Computed values

MS2 predicts that rock salt GeC (space group Fm-3m) (remark: doubtful: it includes the strain energy of another functional's geometry) has an energy relative to the R3m structure of 820.6 meV/atom.
LAK predicts that hexagonal BSe (space group P63/mmc) (remark: doubtful: it includes the strain energy of another functional's geometry) has an energy relative to the R3m structure of 1468 meV/atom.